Simulation summary

r2SCAN predicts that P substituting for S in Zn2STe (R3m) (1 in 7) (remark: doubtful: it includes the strain energy of another functional's geometry) has a substitution energy of 1.62 eV.
PBEsol gives a Pb dopant on a Na site in KNa<sub>2</sub>BN<sub>2</sub> (I4/mmm) (sublattice concentration 1/10) a substitution energy of 2.78 eV.
PBE predicts that a Ga dopant on a Sn site (next to 3 S and 3 Se) in Pb<sub>3</sub>Sn<sub>2</sub>S<sub>4</sub>Se (Cm) (sublattice concentration 1/6) has a substitution energy of 0.65 eV.
PET-MAD-S 1.6 (machine-learned potential) gives a Mo dopant on a W site in tetragonal WSi<sub>2</sub> (I4/mmm) (sublattice concentration 1/9) a substitution energy of -0.45 eV.